Simulation summary

When the (100) InNiO3 surface (Pnma) (film thickness 10.6 Å) is calculated with DFT (PBEsol) (remark: doubtful), the surface energy is 1.3 J/m2.
We ran DFT (PBEsol) on Y_Sc in Sc3Pt3CuGe2 (P31m) (1 out of 9) and found that its electronic density of states near the Fermi level (within about 0.4 eV) is 0.522 states/eV per atom.
When neutral Sn_Mg (next to 1 Ga, 10 Mg and 1 Sn) in Mg14GaSn (P-6m2) (32-atom supercell) is calculated with DFT-LDA, the electronic density of states near the Fermi level (within about 0.4 eV) is 0.415 states/eV per atom.
When BaSrLa2N2Se2 (Pc) is calculated with DFT (PBEsol), the ΔHf is -1.6 eV per atom.
We ran PBEsol+DMFT on Sc2MnTiO6 (R3) and found that its highest long-lived on-site d-electron moment in the paramagnetic (PM) phase is 4.787 μ_B and its maximum short-time (τ = 0) d-shell moment is 4.809 μ_B.
We ran MS-PBEl on neutral Cu_P in SrCuP (P-6m2) (24-atom supercell) and found that its electronic density of states near the Fermi level (within about 0.4 eV) is 0.327 states/eV per atom.
When VCl3 (vanadium trichloride) (R-3) is calculated with rev-vdW-DF2, the electronic density of states near the Fermi level (within about 0.2 eV) is 0.957 states/eV per atom, the spin polarisation of the electronic states near the Fermi level is 100 % and the maximum local spin moment is 1.846 μ_B.
When the (110) surface of NaAuC2 (P4/mmm) (13.1 Å film) is calculated with HSEsol, the ionization potential (IP) is 6.2 eV.